Calculated properties

Task: estimate the result of a mean-field microkinetic model on r2SCAN+rVV10//rev-vdW-DF2 (worse than guessing on published processes) for thermal ALD of Rh on Rh(111) from [RhCl(CO)2]2, then chd (doses: 10 Pa for 2 s then 100 Pa for 10 s, with 5 s purges, chd: 1,3-cyclohexadiene) (remark: this model missed its lab check; the model has no sink for the precursor's carbon, so any that stays limits growth; the slab's lower magnetic state isn't used; unlimited, CVD-like growth from an endless supply of gas, with solid C favoured).
Answer: net growth per cycle (GPC) of Rh at 400 °C 0.51 atoms/nm²